Calculated properties

amorphous Si40O40N18C10H14 cell representing SiOCN with 11 at.% H, reaction Si-O + HCl → Si-Cl + H-O of one molecule with one Si-O bond, mean value for 3 representative bonds
functional: rev-vdW-DF2 on r²SCAN+rVV10 geometries
remark: barely checked against measurements; the glass is a bond-switching model; probably about 0.2 eV too low, to judge by coupled cluster on molecules; many such bonds gave no path; at some sites the attacked bond doesn't fully break; at some sites a higher saddle may lie on the way
transition state energy ETS (referenced to the free gas and pristine glass): 1.77 eV
transition-state energy above the molecule's lowest state beside the bond: 1.86 eV